Computed values

| compound | system | method | remark | thermochemical threshold E$_{th}$(0 K) [eV] |
|---|---|---|---|---|
| gas-phase dissociative ionization e⁻ + GaBr3(py) → GaBr3⁺ + pyridine + 2 e⁻ | py: pyridine | B2GP-PLYP-D3(BJ)//ωB97X-D3(BJ) | not checked against measurements | 11.85 |
| gas-phase dissociative electron attachment e⁻ + (SiMeCl2)2 → CH3SiCl2SiCl2⁻ + CH3 | parent molecule: 1,1,2,2-tetrachloro-1,2-dimethyldisilane | PBE0-D3(BJ)//ωB97X-D3(BJ) | not checked against measurements | 0.96 |
| gas-phase dissociative electron attachment e⁻ + MoCp2H2 → MoCp2H⁻ + H | - | B2GP-PLYP-D3(BJ)//ωB97X-D3(BJ) | not checked against measurements | 2.07 |
| electron-impact ion-pair formation from gas-phase Mo(CO)3(PH3) producing Mo(CO)2(PH3)⁻ and CO⁺ | - | ωB97M-V//ωB97X-D3(BJ) | not checked against measurements | 15.22 |
| gas-phase dissociative ionization e⁻ + ZrCl3(acac) → ZrCl2(acac) + Cl⁺ + 2 e⁻ | acac: acetylacetonato | r²SCAN-D4//ωB97X-D3(BJ) | not checked against measurements | 17.14 |
| gas-phase dissociative ionization e⁻ + BMe2(OSiH3) → BMe(OSiH3)⁺ + CH3 + 2 e⁻ | - | r²SCAN-D4//ωB97X-D3(BJ) | not checked against measurements | 9.73 |
| gas-phase dissociative electron attachment e⁻ + WO2(NMe2)2 → WO2(NMe2) + NMe2⁻ | - | PBE0-D3(BJ)//ωB97X-D3(BJ) | not checked against measurements | 3.38 |
| gas-phase ion-pair formation e⁻ + SiH(NHtBu) → SiH⁻ + NHtBu⁺ (rearranged) + e⁻ | - | PBE0-D3(BJ)//ωB97X-D3(BJ) | not checked against measurements | 7.81 |